When c-C(CH)CH(O)CHCCCH/Ru(10-11) is calculated with rev-vdW-DF2, the shortest bond from adsorbate C to surface Ru is 2.06 Å, the shortest bond from adsorbate O to surface Ru is 2.12 Å, the longest C-C bond length within the adsorbate is 1.54 Å and the C-O bond length within the adsorbate is 1.47 Å.